Ge2Sb2Te5 (Cm), (010) surface plane, t_film = 6.0 Å by optB88-vdW -> VBM depth below vacuum 4.57 eV
GaSb, (110) surface plane, t_film = 8.8 Å by revPBE -> VBM depth below vacuum 4.49 eV; vs measured: ionisation energy = 4.76 eV (single crystal, (110) face, photoelectric threshold)
rutile-type O2Si, (100) surface plane, t_film = 4.2 Å by RPBE -> VBM depth below vacuum 8.77 eV; vs measured: O2Si (amorphous): ionisation energy = 9.4 eV
Bi3SbTe6 (Pm), sheet, 2 layers by PBE+D3(BJ) (remark: doubtful) -> VBM depth below vacuum 4.92 eV
O2Ti, film with its surfaces parallel to the (100) planes, with a thickness of about 14 Å by rVV10 -> VBM depth below vacuum 7.74 eV
Al5PAs4 (I-4), (100) surface, 8.9 Å film by DFT (LDA) -> VBM depth below vacuum 4.88 eV
SnSiO4 (P-421m), (100) surface, 9.1 Å film by DFT-r2SCAN -> VBM depth below vacuum 7.72 eV
ScGaN2 (P3m1), (11-20) surface, 5.1 Å film by DFT-PBEsol -> VBM depth below vacuum 4.21 eV